When a defect pair of N-site O and a vacancy on the Ga sublattice in wurtzite gallium nitride in #186 (charge +1, spin 3/2, about Cs symmetry, nucleus: Ga with 4 N at 1.93 to 1.94 Å, 1.93 Å from the atom with the most spin, mean of 2 alike, the higher in isotropic coupling's size of 2 such) is calculated with r²SCAN on HSE06 geometries (remark: a state with opposed spins is lower; the ground state is unsure), the ⁶⁹Ga quadrupolar coupling constant CQ is 10.6 MHz and the spin-up minus spin-down electron count in the atom's Voronoi cell is -0.006 electrons.